First-principles data

Compound	Space group	Case	Functional	Remark	Result
InTe$_{7}$S$_{16}$	R$\bar{3}$m	-	HSE06+D3	-	formation energy 0.08 eV per atom
Pt₇Sn₈ReS₈	P1, #1	-	hybrid DFT (HSE06)	-	calculated band gap 0.53 eV
Y$_{2}$Ti$_{3}$O$_{8}$Cl$_{2}$	Pbcn	-	DFT (r2SCAN)	-	net magnetic moment 0.00 μB per atom
wurtzite ZnTe	P6$_{3}$mc	-	the study of doping limits (r²SCAN+rVV10, against HSE06's band edges)	-	n-type doping limit below the conduction-band bottom 0.57 eV; p-type doping limit above the valence-band top -0.78 eV
Ag$_{2}$CdSnSeS$_{3}$	Cm	-	DFT (r2SCAN)	-	energy of the cheapest swap of two unlike atoms 0.20 eV
willemite-type Zn$_{2}$GeO$_{4}$	-	(11$\bar{2}$0) surface	band alignment (HSE06, as a correction to r²SCAN)	about 0.8 eV more on a face of like energy	barrier for electrons from GaN by HSE06 -1.85 eV; limiting barrier from GaN by HSE06 at the most stable face -1.85 eV
MoRh16Pt7	Cm	(111) surface	DFT (r2SCAN)	-	surface energy 2.50 J/m²
KInBr$_{3}$	P$\bar{3}$	(0001) surface	r²SCAN+rVV10	-	ionization potential 6.36 eV
Cr$_{2}$B	I4/mcm	-	DFT-PBEsol	-	formation energy -0.42 eV per atom
CaCN$_{2}$	R$\bar{3}$m	-	r²SCAN+rVV10	-	bulk modulus 78 GPa
TiTaSbO$_{6}$	Pna2$_{1}$	-	DFT (r2SCAN)	-	density 6.38 g/cm³; energy above competing phases 59 meV/atom; cohesive energy 6.22 eV/atom
Gd$_{8}$Al$_{7}$SbO$_{24}$	P$\bar{1}$	(0 2 $\bar{3}$) surface	DFT (r2SCAN)	-	ionization potential 5.69 eV